Calculated properties

compound	space group	system	theory	result
TlHfF5	P2_1/c	-	DD-RSH-CAM with spin-orbit coupling	calculated band gap Eg 7.34 eV
SrRhSn4(0 1 0) slab	Cmcm	-	DFT-r2SCAN	r2SCAN E_ads(H2, molecular) -0.11 eV
Ga3AsTe3	Cm	(001) surface	r2SCAN+rVV10	surface energy 0.52 J m-2
Sr7Cu8NiO16	Cm	-	r2SCAN+U	mass per unit volume 5.77 g/cm3; energy above the convex hull of competing phases 76 meV/atom
Mg5Au4Ge	C2/m	-	DFT-r2SCAN	net magnetization 0.00 μB/atom
ordered Ge0.75Si0.25Te	Pmn2_1	-	r2SCAN+rVV10	enthalpy of formation 0.04 eV atom⁻¹
La2OSe2	P2_1/c	-	DFT-r2SCAN	net magnetization 0.00 μB/atom
rock-salt PbTe	Fm-3m	(210) surface	r2SCAN+rVV10	surface energy 0.43 J m-2